DFT results

Within DFT (PBEsol), a neutral nickel vacancy (site 3 of 3) in tetragonal PtNi3 (space group I4/mmm) (supercell of 32 atoms, under nickel-rich conditions) is found to have a formation energy of 1.48 eV.
Nb5Au (space group Cmmm) was studied in optB88-vdW, where its density of states within about 0.4 eV of the Fermi energy equals 0.932 states/eV per atom.